Computed values

Ba8Mg2Ag (C2/m) by r2SCAN -> bulk/shear modulus ratio 1.88, longitudinal sound velocity 2.31 km s⁻¹, transverse elastic wave velocity vt 1.29 km s⁻¹, Debye velocity 1.43 km s⁻¹, T_Debye 116 K, amorphous limit of the lattice thermal conductivity 0.20 W/(m K)
Cs3AgO2 (Pnnm) by r2SCAN+rVV10 -> bulk/shear modulus ratio 2.52, longitudinal sound velocity 2.67 km s⁻¹, transverse elastic wave velocity vt 1.36 km s⁻¹, Debye velocity 1.52 km s⁻¹, T_Debye 149 K, amorphous limit of the lattice thermal conductivity 0.33 W/(m K)
Sr2Cu2TeO6Br2 (P21/c) by r2SCAN -> bulk/shear modulus ratio 1.89, longitudinal sound velocity 4.39 km s⁻¹, transverse elastic wave velocity vt 2.45 km s⁻¹, Debye velocity 2.72 km s⁻¹, T_Debye 311 K, amorphous limit of the lattice thermal conductivity 0.76 W/(m K)
Ba3SnTe4 (P4/mmm) by r2SCAN+rVV10 -> bulk/shear modulus ratio 1.85, longitudinal sound velocity 3.34 km s⁻¹, transverse elastic wave velocity vt 1.87 km s⁻¹, Debye velocity 2.08 km s⁻¹, T_Debye 180 K, amorphous limit of the lattice thermal conductivity 0.33 W/(m K)
SrAu3Bi3 (P63/m) by r2SCAN+rVV10 (remark: metallic, and in good metals electrons carry most of the heat) -> bulk/shear modulus ratio 3.26, longitudinal sound velocity 2.60 km s⁻¹, transverse elastic wave velocity vt 1.22 km s⁻¹, Debye velocity 1.37 km s⁻¹, T_Debye 136 K, amorphous limit of the lattice thermal conductivity 0.31 W/(m K)
C34H18O20Sr5 (P-1) by r2SCAN+rVV10 -> bulk/shear modulus ratio 1.80, longitudinal sound velocity 4.27 km s⁻¹, transverse elastic wave velocity vt 2.41 km s⁻¹, Debye velocity 2.69 km s⁻¹, T_Debye 360 K, amorphous limit of the lattice thermal conductivity 1.0 W/(m K)
SrSn(PO4)2 (C2/c) by r2SCAN -> bulk/shear modulus ratio 1.62, longitudinal sound velocity 5.76 km s⁻¹, transverse elastic wave velocity vt 3.35 km s⁻¹, Debye velocity 3.72 km s⁻¹, T_Debye 466 K, amorphous limit of the lattice thermal conductivity 1.2 W/(m K)
Sc2SnAs (Cmcm) by r2SCAN (remark: metallic, and in good metals electrons carry most of the heat) -> bulk/shear modulus ratio 1.73, longitudinal sound velocity 5.21 km s⁻¹, transverse elastic wave velocity vt 2.98 km s⁻¹, Debye velocity 3.31 km s⁻¹, T_Debye 350 K, amorphous limit of the lattice thermal conductivity 0.78 W/(m K)